Formula, Symmetry, Case, Method, D(E) averaged from about 0.4 eV below to about 0.4 eV above EF [states/eV per atom]
LaFeSi2, Cmcm, "Ge(Si) center (5-fold site), 1 in every 16 substituted", DFT-r2SCAN, 0.554
TiTaWMo, F-43m, "neutral Mo(W) center, 32-site supercell", r2SCAN+SOC, 1.155